compound; symmetry; system; theory; remark; result
CuLa₃GeSe₇; No. 173; La on the Ge site, at the allowed chemical potentials that minimize its formation energy; r²SCAN+rVV10 with HSE06 band edges; -; "defect formation energy at the valence band maximum (q = +1) 2.29 eV; defect formation energy at the valence band maximum (q = -1) 3.14 eV"
M'-TaYO₄; No. 13; neutral missing O atom, 4g site at (0.27, 0.44, 0.99), under O-rich conditions; DFT (r2SCAN); -; defect formation energy 6.34 eV
η-carbide-type Fe₃W₃N (100) surface; -; Fe₂N₂-terminated, with 2 Fe beneath and, on the other side, terminated by 2 Fe, with W beneath; DFT (r2SCAN); -; "mean surface excess energy per unit area 2.90 J m-2; mean tensile surface stress τ (in-plane average) 2.3 N/m"
InCdPS; No. 160; missing In atom; hybrid DFT (HSE06); further charges may be stable; "(3+/1+) CTL above the VBM 0.45 eV; (3+/1+) CTL below the CBM 1.13 eV; (1+/2-) CTL above the VBM 1.40 eV; (1+/2-) CTL below the CBM 0.18 eV; (2-/3-) CTL above the VBM 1.42 eV; (2-/3-) CTL below the CBM 0.16 eV"
Pt5Se4; P21/c; -; DFT (r2SCAN); -; N(EF) with SOC 0.31 per eV per atom
Nb₂Bi₂SrO₉; No. 36; missing Bi atom, at the allowed chemical potentials that minimize its formation energy; r²SCAN with HSE06 band edges; -; E_form (EF at midgap) 3.03 eV
hexagonal BN; -; Si in an interstitial position; hybrid DFT (HSE06); -; "(1-/2-) CTL above the VBM 4.74 eV; (1-/2-) CTL below the CBM 0.78 eV"
Zn₃MgO₄; No. 8; missing Mg atom, at the allowed chemical potentials that minimize its formation energy; r²SCAN with HSE06 band edges; further charges may be stable; E_form (EF at midgap) 3.74 eV
AlCu₂BS₄ (102) surface; No. 82; S-terminated, with Cu₂AlBS₂ beneath, from the bulk band edges; DFT (r2SCAN); -; electron affinity (EA) 3.50 eV
Al₃GaN₄; No. 6; Ho replacing Ga; r²SCAN with HSE06 band edges; -; "ZPL position for electron capture by a center of charge +1 4.55 eV; reorganization energy for electron capture by the q = +1 defect 0.58 eV; average vibrational quantum for electron capture by a centre of charge +1 66 meV; Huang–Rhys factor S (lower bound, electron capture, q = +1) 8.7; classical energy barrier to non-radiative electron capture by the defect in charge state +1 6.88 eV; luminescence band maximum for radiative capture of an electron by the defect with charge +1 3.98 eV"
PdNbZr₂ (100) surface; No. 123; terminated by half a plane of Zr, with NbPd beneath; DFT (r2SCAN); -; specific surface energy 2.17 J m-2
WRb₂S₄ (001) surface; No. 62; Rb-terminated, with 2 S beneath; r²SCAN+rVV10; -; specific surface energy 0.20 J m-2
stibioclaudetite (SbAsO₃); -; Ge replacing As; r²SCAN+rVV10 with HSE06 band edges; further charges may be stable; full width at half maximum of the emission band at 300 K for electron capture at charge 0 0.60 eV
W₅V₂ (311̄) surface; No. 12; W5V2-terminated, with W5V2 beneath; DFT (r2SCAN); -; specific surface energy 3.42 J m-2
In₂BaSe₄; No. 70; Ba on the In site, Wyck. 32h, x/a = 0.09, y/b = 0.3, z/c = 0.25; r²SCAN+rVV10 with HSE06 band edges; further charges may be stable; "ZPL position for electron capture by a center of charge 0 1.64 eV; reorganization energy for electron capture by the q = 0 defect 0.52 eV; average vibrational quantum for electron capture by a centre of charge 0 18 meV; Huang–Rhys factor S (lower bound, electron capture, q = 0) 28.2; classical energy barrier to non-radiative electron capture by the defect in charge state 0 0.60 eV; luminescence band maximum for radiative capture of an electron by the defect with charge 0 1.12 eV"
RbMoO₆I; No. 33; Ba replacing Rb; r²SCAN with HSE06 band edges; further charges may be stable; "ZPL energy for hole capture by the 0 charge state 2.89 eV; Franck-Condon shift dFC for capture of a hole by a center of charge 0 0.78 eV; mean energy of the phonons coupled to hole capture by a centre of charge 0 74 meV; Huang–Rhys factor (lower bound) for hole capture in the 0 charge state 10.6; classical nonradiative hole-trapping barrier (defect charge 0 before capture) 1.44 eV; peak emission energy Eem for hole capture at charge 0 (if radiative) 2.12 eV"
Ge₃SeS₂; No. 11; As replacing Ge, Wyckoff 2e, x = 0.34, y = 0.25, z = 0.83; hybrid DFT (HSE06); further charges may be stable; "(1+/1-) CTL above the VBM 0.70 eV; (1+/1-) CTL below the CBM 0.19 eV"
Ta₂Bi₂CaO₉; No. 36; F replacing O, site 4a: 0 0.33 0.43; r²SCAN with HSE06 band edges; further charges may be stable; "no. of unpaired e⁻ (charge +1) 0.00; no. of unpaired e⁻ (charge 0) 1"
kyanite-type Al₂GeO₅; -; N replacing O, most favourable growth environment for this defect, position 2i, (x, y, z) = (0.25, 0.51, 0.73); r²SCAN with HSE06 band edges; further charges may be stable; "defect formation energy at the valence band maximum (q = 0) 2.96 eV; defect formation energy at the valence band maximum (q = -1) 6.07 eV"
Sr3(BO3)P; P63/mmc; O vacancy; r²SCAN with HSE06 band edges; -; "ZPL position for electron capture by a center of charge +1 1.82 eV; reorganization energy for electron capture by the q = +1 defect 0.90 eV; average vibrational quantum for electron capture by a centre of charge +1 75 meV; Huang–Rhys factor S (lower bound, electron capture, q = +1) 12.0; classical energy barrier to non-radiative electron capture by the defect in charge state +1 0.23 eV; luminescence band maximum for radiative capture of an electron by the defect with charge +1 0.92 eV"
In₂ZnAg₂S₅; No. 8; missing S atom, site 2a: 0.71 0 0.47; DD-RSH-CAM; -; "(2+/0) CTL above the VBM 0.46 eV; (2+/0) CTL below the CBM 1.25 eV; (0/1-) CTL above the VBM 1.54 eV; (0/1-) CTL below the CBM 0.16 eV"
crednerite MnCuO₂ (100) surface; -; O-terminated, with CuMn beneath; r²SCAN+U; -; isotropic surface stress f (tensile positive) 0.4 N/m
monoclinic ZrO2; P21/c; Ca on Zr's site next to Ga on Zr's site; DFT (r2SCAN); "the host may rearrange around Ca_Zr–Ga_Zr(+1); a lower state of Ca_Zr–Ga_Zr(+1) may be missing; the host may rearrange around Ca_Zr–Ga_Zr(0)"; (1+/0) CTL above the VBM -1.24 eV
Sn₃PO₄F₃; No. 146; neutral missing F atom, F-rich; DFT (r2SCAN); -; "ΔEf without atomic relaxation 5.14 eV; ΔM_net 1 μ_B"
Co₅NiS₈ (100) surface; No. 216; terminated by half a plane of Ni, with 2 S beneath; DFT (r2SCAN); -; "magnetic moment within the atomic spheres of the uppermost Ni atoms 0.51 μ_B; magnetic moment within the atomic spheres of the uppermost Co atoms 0.03 μ_B"
MgCu₂SiTe₃S; No. 8; missing Mg atom; r²SCAN+rVV10 with HSE06 band edges; further charges may be stable; "no. of unpaired e⁻ (charge -1) 1; no. of unpaired e⁻ (charge -2) 0.00"
Pt₃PdV₂ (110) surface; No. 25; Pt3PdV2-terminated, with Pt3PdV2 beneath; DFT (r2SCAN); -; magnetic moment within the atomic spheres of the uppermost V atoms 1.79 μ_B
α-Al₂O₃; -; Ti replacing Al; hybrid DFT (HSE06); -; "net spin moment at charge +1 0 μ_B; net spin moment at charge 0 1 μ_B; net spin moment at charge -1 2 μ_B"
InLaSrO₄; No. 29; Zr replacing La; DD-RSH-CAM; -; "(1+/1-) CTL above the VBM 4.87 eV; (1+/1-) CTL below the CBM 0.64 eV"
Mg₂Ca₂GeSi; No. 99; La replacing Ca, site 1a: 0 0 0; r²SCAN with HSE06 band edges; -; "(1+/0) CTL above the VBM 0.48 eV; (1+/0) CTL below the CBM 0.01 eV"
beta-SrCN2; R-3m; Y on Sr's site; DD-RSH-CAM; -; "(1+/1-) CTL above the VBM 5.49 eV; (1+/1-) CTL below the CBM 0.48 eV"
SrP₂; No. 14; missing P atom, at (0.43, 0.6, 0.28), Wyckoff 4e, for the growth condition that minimizes the defect's E_f; r²SCAN with HSE06 band edges; -; defect formation energy at the valence band maximum (q = -1) 1.83 eV